1. C8H8N18O8 (P-1), (001) plane strained biaxially by +2%, remaining dimensions unchanged: SevenNet-0+D3(BJ) (machine-learned potential) (remark: doubtful: it relaxed to a cell whose proportions differ from the given one's by over 8%) energy relative to the unstrained cell 1.062 meV/atom, mean in-plane stress, positive in tension 0.733 GPa
2. NbF4 (I4/mmm), +1% (001) biaxial strain: HISS calculated band gap 0.00 eV